At the r2SCAN level, CsTi2OSe2 (P4/mmm) shows an energy of formation of -2.0 eV/atom.
According to r2SCAN+U, F6NaTl2W (C2/m, #12) has an energy of formation of -2.4 eV/atom.
At the r2SCAN level, BaAuGa (P213) shows an energy of formation of -0.7 eV/atom.
At the r2SCAN level, Ba6In2Ni (P2_1/c, #14) shows an energy of formation of -0.2 eV/atom.
According to r2SCAN, Au5Ca2Zn12 (R-3m, #166) has an energy of formation of -0.3 eV/atom.
At the r2SCAN+rVV10 level, C20H32CoN6O12 (P-1, #2) shows an energy of formation of -0.3 eV/atom.
At the r2SCAN+rVV10 level, RbK3Ag2Sb2 (Pm) shows an energy of formation of -0.5 eV/atom.
According to r2SCAN, HfMo2Nb (P4/mmm, #123) has an energy of formation of 0.0 eV/atom.
At the r2SCAN level, NiIn2 (Fm-3m) shows an energy of formation of -0.2 eV/atom.
According to r2SCAN+rVV10, K2Ni(C4O2S2)2·2H2O (P2_1/c, #14) has an energy of formation of -0.6 eV/atom.
According to r2SCAN+rVV10, Br6K2LiRh (P-3m1, #164) has an energy of formation of -1.4 eV/atom.
According to r2SCAN+rVV10, CdSb2 (Pna2_1, #33) has an energy of formation of 0.0 eV/atom.
At the r2SCAN level, YMg2Au (Cmcm) shows an energy of formation of -0.5 eV/atom.
According to r2SCAN+rVV10, FrSbTl (C2/m, #12) has an energy of formation of -0.3 eV/atom.
According to r2SCAN, FO10Si3Y3 (P2_1/c, #14) has an energy of formation of -3.6 eV/atom.
At the r2SCAN level, CuSe2Zr6 (P-62m, #189) shows an energy of formation of -0.7 eV/atom.
According to r2SCAN, NbO8ScSi2 (I-4m2, #119) has an energy of formation of -3.1 eV/atom.
At the r2SCAN level, BaLi2O7Pa2 (I4/mmm, #139) shows an energy of formation of -3.3 eV/atom.
According to r2SCAN, BaGeLa (Cmcm, #63) has an energy of formation of -0.6 eV/atom.
At the r2SCAN level, AgSbF6 (P42/mcm) shows an energy of formation of -2.2 eV/atom.
According to r2SCAN, Ga4Ir2RhSr (R-3m, #166) has an energy of formation of -0.6 eV/atom.
At the r2SCAN+rVV10 level, F8MgSb2 (C2/m, #12) shows an energy of formation of -2.8 eV/atom.
At the r2SCAN level, CaSO3 (P21/c) shows an energy of formation of -2.3 eV/atom. Experimentally, CaSO3 (phase not stated) has a formation enthalpy of -1156 kJ/mol (298 K).
At the r2SCAN level, Al2Hf3N (P4_132, #213) shows an energy of formation of -0.9 eV/atom.